First-principles data

## RbK2I3 in Immm, #71
vdW-DF3-opt1 results
hole mass (harmonic mean over directions): 0.965 m_e

## HfTi4S10 in P-3m1, #164, point defect V_S⁰ (site 5 of 5), cell size N_atoms = 45
B3LYP results
remark: doubtful
calculated widest gap near the Fermi level: 0.549 eV
calculated gap between filled and empty levels: 0.410 eV